According to DFT-r2SCAN, polar orthorhombic (Pca21) Hf0.5Zr0.5O2 with Te on 3.12% of the cation sites (stress-free, one quasi-random Zr16Hf15TeO64 cell) has a tr(ε^S)/3 (static, relative) of 24.4, a static dielectric tensor component ε$_{11}$ at fixed strain, with 1 along the long axis a of 21.9, an ε$_{b}$ at fixed strain (static) of 26.5 and an ε$_{c}$ at fixed strain (static, polar axis) of 24.8. At the DFT-r2SCAN level, ZrO$_{2}$ in the monoclinic P21/c phase with cation-site fractions of 3.12% La and 3.12% Y and a compensating O-site vacancy fraction of 1.56% (stress-free, one quasi-random Zr30LaYO63 cell) shows a tr(ε^S)/3 (static, relative) of 20.5, a minimum principal value of the static relative permittivity tensor at fixed strain of 17.3, an intermediate principal value of the clamped static dielectric tensor of 21.6 and a maximum principal value of the clamped static dielectric tensor (constant strain) of 22.7. According to DFT-r2SCAN, tetragonal (P42/nmc) Hf0.5Zr0.5O2 with Sc on 12.5% of the cation sites and compensating vacancies on 3.12% of the O sites (clamped to the polar phase's (111) plane at +2% biaxial strain, in its own lowest orientation, one quasi-random Hf14Zr14Sc4O62 cell) (remark: the same calculation in r2SCAN+rVV10 missed its lab check; the tetragonal cell is distorted, and is tetragonal only on average) has a tr(ε^S)/3 (static, relative) of 30.0, a clamped static out-of-plane κ for a fourfold axis about 55° to the film normal of 26.3, a minimum principal value of the static relative permittivity tensor at fixed strain of 21.7, an intermediate principal value of the clamped static dielectric tensor of 30.6 and a maximum principal value of the clamped static dielectric tensor (constant strain) of 37.7. At the r2SCAN+rVV10 level, polar orthorhombic (Pca21) Hf0.5Zr0.5O2 with uncompensated vacancies on 3.12% of the O sites ((001) film at +2% biaxial strain, one quasi-random Hf16Zr16O62 cell) (remark: not checked against measurements) shows a tr(ε^S)/3 (static, relative) of 25.0, an out-of-plane static relative permittivity of the film, strain-clamped of 25.4, an average high-frequency dielectric constant ε$_{∞}$ of 5.30, a static dielectric tensor component ε$_{11}$ at fixed strain, with 1 along the long axis a of 21.8, an ε$_{b}$ at fixed strain (static) of 27.9 and an ε$_{c}$ at fixed strain (static, polar axis) of 25.4. At the DFT (LDA) level, t-ZrO$_{2}$:Y (P42/nmc) with 6.25% Y on the cation sublattice and 1.56% charge-compensating V_O on the O sublattice (clamped to the polar phase's (001) plane at -3% biaxial strain, in its own lowest orientation, one quasi-random Zr30Y2O63 cell) (remark: the same calculation in r2SCAN+rVV10 missed its lab check) shows a tr(ε^S)/3 (static, relative) of 30.8, a static ε$_{zz}$ at fixed strain (z along both the film normal and the fourfold axis) of 22.7, a minimum principal value of the static relative permittivity tensor at fixed strain of 22.7, an intermediate principal value of the clamped static dielectric tensor of 34.4 and a maximum principal value of the clamped static dielectric tensor (constant strain) of 35.5. At the DFT-PBEsol level, polar orthorhombic (Pca21) Hf0.5Zr0.5O2 with Ho on 6.25% of the cation sites and compensating vacancies on 1.56% of the O sites (stress-free, one quasi-random Hf15Zr15Ho2O63 cell) shows a tr(ε^S)/3 (static, relative) of 24.1, a static dielectric tensor component ε$_{11}$ at fixed strain, with 1 along the long axis a of 21.0, an ε$_{b}$ at fixed strain (static) of 25.9 and an ε$_{c}$ at fixed strain (static, polar axis) of 25.5. According to DFT-r2SCAN, tetragonal (P42/nmc) ZrO2 with C on 3.12% of the cation sites (stress-free, one quasi-random Zr31CO64 cell) (remark: the same calculation in r2SCAN+rVV10 missed its lab check; the tetragonal cell is distorted, and is tetragonal only on average; the cell is held, and may deform if free) has a tr(ε^S)/3 (static, relative) of 50.3, a minimum principal value of the static relative permittivity tensor at fixed strain of 20.4, an intermediate principal value of the clamped static dielectric tensor of 53.5 and a maximum principal value of the clamped static dielectric tensor (constant strain) of 77.0. At the DFT-PBEsol level, Al-doped rutile TiO$_{2}$ with 2 Al replacing Ti and 1 O vacancy per 8 formula units (lowest arrangement found, (100) film at +1% biaxial strain, space group P1, the ideal rutile cell's axes, single domain at 0 K and fixed strain) (remark: the same calculation in r2SCAN+rVV10 missed its lab check; undoped rutile TiO2 comes out much too soft) shows an average static permittivity ⟨ε$_{s}$⟩ of 49.4, an out-of-plane static dielectric constant of 28.7, an a-axis static dielectric constant of 28.7, a static permittivity ε$_{b}$ of 30.0 and a static dielectric tensor component ε$_{cc}$ of 89.5. According to DFT (LDA), tetragonal (P42/nmc) Hf0.5Zr0.5O2 with Si on 12.5% of the cation sites (stress-free, one quasi-random Hf14Zr14Si4O64 cell) (remark: the same calculation in r2SCAN+rVV10 missed its lab check; the tetragonal cell is distorted, and is tetragonal only on average; the cell is held, and may deform if free) has a tr(ε^S)/3 (static, relative) of 27.7, a minimum principal value of the static relative permittivity tensor at fixed strain of 19.8, an intermediate principal value of the clamped static dielectric tensor of 30.9 and a maximum principal value of the clamped static dielectric tensor (constant strain) of 32.6. According to DFT-PBEsol, polar orthorhombic (Pca21) HfO2 with Ti on 6.25% of the cation sites ((111) film at 0% biaxial strain, one quasi-random Hf30Ti2O64 cell) (remark: not checked against measurements) has a tr(ε^S)/3 (static, relative) of 24.4, an out-of-plane static relative permittivity of the film, strain-clamped of 24.2, an average high-frequency dielectric constant ε$_{∞}$ of 5.29, a static dielectric tensor component ε$_{11}$ at fixed strain, with 1 along the long axis a of 21.7, an ε$_{b}$ at fixed strain (static) of 27.2 and an ε$_{c}$ at fixed strain (static, polar axis) of 24.4. At the DFT (LDA) level, polar orthorhombic (Pca21) ZrO2 with Si on 3.12% of the cation sites and uncompensated vacancies on 1.56% of the O sites (stress-free, one quasi-random Zr31SiO63 cell) (remark: not checked against measurements) shows a tr(ε^S)/3 (static, relative) of 25.0, an average high-frequency dielectric constant ε$_{∞}$ of 5.95, a static dielectric tensor component ε$_{11}$ at fixed strain, with 1 along the long axis a of 21.4, an ε$_{b}$ at fixed strain (static) of 27.0 and an ε$_{c}$ at fixed strain (static, polar axis) of 26.7. At the DFT-HSE06 level, tetragonal (P42/nmc) ZrO2 with La on 3.12% of the cation sites and F on 1.56% of the anion sites (stress-free, one quasi-random Zr31LaO63F cell) (remark: the same calculation in r2SCAN+rVV10 missed its lab check) shows a tr(ε^S)/3 (static, relative) of 55.4, a minimum principal value of the static relative permittivity tensor at fixed strain of 19.2, an intermediate principal value of the clamped static dielectric tensor of 71.6 and a maximum principal value of the clamped static dielectric tensor (constant strain) of 75.5. At the r2SCAN+rVV10 with PBEsol's Born charges and ε∞ level, Ba-doped SrTiO$_{3}$ perovskite (3 Ba replacing Sr per 4 f.u.) (lowest arrangement found, (001) film at 0% biaxial strain, space group Pm, pseudocubic axes a ≤ b, single domain at 0 K and fixed strain) (remark: this method missed its lab check; functionals disagree over twofold along one direction; for one orientation of the dopants; the cell is polar, so this may be a frozen ferroelectric's response; omits the quantum motion that keeps real SrTiO3 non-polar) shows an average static permittivity ⟨ε$_{s}$⟩ of 70.3, an out-of-plane static dielectric constant of 70.4, an a-axis static dielectric constant of 70.3, a static permittivity ε$_{b}$ of 70.3 and a static dielectric tensor component ε$_{cc}$ of 70.3. According to DFT-PBEsol, t-ZrO$_{2}$:Ga (P42/nmc) with 6.25% Ga on the cation sublattice and 1.56% charge-compensating V_O on the O sublattice (clamped to the polar phase's (111) plane at +3% biaxial strain, in its own lowest orientation, one quasi-random Zr30Ga2O63 cell) (remark: the same calculation in r2SCAN+rVV10 missed its lab check; the tetragonal cell is distorted, and is tetragonal only on average) has a tr(ε^S)/3 (static, relative) of 44.7, a clamped static out-of-plane κ for a fourfold axis about 55° to the film normal of 31.1, a minimum principal value of the static relative permittivity tensor at fixed strain of 20.3, an intermediate principal value of the clamped static dielectric tensor of 37.6 and a maximum principal value of the clamped static dielectric tensor (constant strain) of 76.2. At the r2SCAN+rVV10 level, monoclinic (P21/c) ZrO2 with Si on 3.12% of the cation sites and uncompensated vacancies on 3.12% of the O sites (stress-free, one quasi-random Zr31SiO62 cell) (remark: not checked against measurements) shows a tr(ε^S)/3 (static, relative) of 20.3, an average high-frequency dielectric constant ε$_{∞}$ of 5.31, a minimum principal value of the static relative permittivity tensor at fixed strain of 17.2, an intermediate principal value of the clamped static dielectric tensor of 20.4 and a maximum principal value of the clamped static dielectric tensor (constant strain) of 23.2. At the DFT-PBEsol level, HfO$_{2}$ in the monoclinic P21/c phase with cation-site fractions of 6.25% Gd and 3.12% Ce and a compensating O-site vacancy fraction of 1.56% (stress-free, one quasi-random Hf29Gd2CeO63 cell) shows a tr(ε^S)/3 (static, relative) of 19.0, a minimum principal value of the static relative permittivity tensor at fixed strain of 16.1, an intermediate principal value of the clamped static dielectric tensor of 19.7 and a maximum principal value of the clamped static dielectric tensor (constant strain) of 21.3. At the r2SCAN+rVV10 with PBEsol's Born charges and ε∞ level, perovskite-type SrTiO$_{3}$ co-doped on the Sr sublattice with 1 Bi and 1 Na per 4 formula units (lowest arrangement found, stress-free, space group Pm, pseudocubic axes a ≤ b ≤ c, single domain at 0 K and fixed strain) (remark: this method missed its lab check; the cell is polar, so this may be a frozen ferroelectric's response; omits the quantum motion that keeps real SrTiO3 non-polar) shows an average static permittivity ⟨ε$_{s}$⟩ of 56.5, an a-axis static dielectric constant of 65.2, a static permittivity ε$_{b}$ of 74.3 and a static dielectric tensor component ε$_{cc}$ of 30.1. At the DFT-PBEsol level, t-HfO$_{2}$:Gd (P42/nmc) with 6.25% Gd on the cation sublattice and 1.56% charge-compensating V_O on the O sublattice (clamped to the polar phase's (001) plane at -3% biaxial strain, in its own lowest orientation, one quasi-random Hf30Gd2O63 cell) (remark: the same calculation in r2SCAN+rVV10 missed its lab check) shows a tr(ε^S)/3 (static, relative) of 42.1, a static ε$_{zz}$ at fixed strain (z along both the film normal and the fourfold axis) of 20.6, a minimum principal value of the static relative permittivity tensor at fixed strain of 20.5, an intermediate principal value of the clamped static dielectric tensor of 51.1 and a maximum principal value of the clamped static dielectric tensor (constant strain) of 54.6. At the r2SCAN+rVV10 with PBEsol's Born charges and ε∞ level, a rutile-based superlattice of TiO$_{2}$ and SnO$_{2}$ layered parallel to the (100) plane (1 and 1 cation planes in turn, stress-free, space group Cmm2, the ideal rutile cell's axes, single domain at 0 K and fixed strain) (remark: this method missed its lab check; the cell is polar, so this may be a frozen ferroelectric's response; undoped rutile TiO2 comes out much too soft) shows an average static permittivity ⟨ε$_{s}$⟩ of 34.9, a static dielectric constant perpendicular to the layers of 21.5, an a-axis static dielectric constant of 21.5, a static permittivity ε$_{b}$ of 21.5 and a static dielectric tensor component ε$_{cc}$ of 61.5. According to DFT (LDA), HfO$_{2}$ in the polar orthorhombic phase (space group Pca2_1, No. 29) with uncompensated V_O on 3.12% of O sites ((001) film at 0% biaxial strain, Hf32O62 cell) (remark: not checked against measurements) has a tr(ε^S)/3 (static, relative) of 21.4, an out-of-plane static relative permittivity of the film, strain-clamped of 21.1, an average high-frequency dielectric constant ε$_{∞}$ of 5.58, a static dielectric tensor component ε$_{11}$ at fixed strain, with 1 along the long axis a of 19.5, an ε$_{b}$ at fixed strain (static) of 23.7 and an ε$_{c}$ at fixed strain (static, polar axis) of 21.1. According to DFT-HSE06, (Ga, Ta) co-doped monoclinic ZrO$_{2}$ (P21/c) with 3.12% Ga and 3.12% Ta on the cation sites (stress-free, one quasi-random Zr30GaTaO64 cell) has a tr(ε^S)/3 (static, relative) of 19.6, a minimum principal value of the static relative permittivity tensor at fixed strain of 16.6, an intermediate principal value of the clamped static dielectric tensor of 20.3 and a maximum principal value of the clamped static dielectric tensor (constant strain) of 22.0. At the DFT-r2SCAN level, orthorhombic HfO$_{2}$ (Pca21, No. 29) with 6.25% of its cations replaced by Al, one (001) cation plane being filled before the adjacent one is started, and 1.56% of its O sites left vacant to balance the charge (stress-free, Hf30Al2O63 cell) shows a tr(ε^S)/3 (static, relative) of 22.3, a static dielectric tensor component ε$_{11}$ at fixed strain, with 1 along the long axis a of 19.4, an ε$_{b}$ at fixed strain (static) of 23.6 and an ε$_{c}$ at fixed strain (static, polar axis) of 23.8. According to DFT-r2SCAN, polar o-ZrO$_{2}$ with 3.12% of the cations replaced by Mg and 1.56% of the O sites left vacant as compensation (stress-free, one quasi-random Zr31MgO63 cell) has a tr(ε^S)/3 (static, relative) of 25.7, a static dielectric tensor component ε$_{11}$ at fixed strain, with 1 along the long axis a of 21.5, an ε$_{b}$ at fixed strain (static) of 27.3 and an ε$_{c}$ at fixed strain (static, polar axis) of 28.3. According to DFT (LDA), anatase TiO2 with 2 Nd for Ti and 1 O vacancy in 12 formula units (lowest arrangement found, stress-free, space group P1, the ideal anatase cell's axes a ≤ b, single domain at 0 K and fixed strain) (remark: the same calculation in r2SCAN+rVV10 missed its lab check; the anatase cell is partly reconstructed) has an average static permittivity ⟨ε$_{s}$⟩ of 24.2, an a-axis static dielectric constant of 27.1, a static permittivity ε$_{b}$ of 24.7 and a static dielectric tensor component ε$_{cc}$ of 20.7.